{"formula": "Mn2Ni8Ga3Al2Si", "sg": "#160", "xc": "r²SCAN", "calculated density [g/cm³]": 7.70, "decomposition energy ΔE_d (compound minus competing phases) [meV atom⁻¹]": 87, "E_coh [eV per atom]": 4.42, "DOS at E_F [per eV per atom]": 0.46}
{"formula": "AgAlSi2As4", "sg": "#82", "xc": "r2SCANh", "atomic volume [Å³/atom]": 22.1}
{"formula": "NaPS2", "sg": "#9", "xc": "DD-r2SCANH", "computed band gap [eV]": 3.05}
{"formula": "HfTeS", "sg": "#12", "xc": "r2SCAN+rVV10", "calculated density [g/cm³]": 6.98, "decomposition energy ΔE_d (compound minus competing phases) [meV atom⁻¹]": 19, "E_coh [eV per atom]": 5.47, "DOS at E_F [per eV per atom]": 0.11}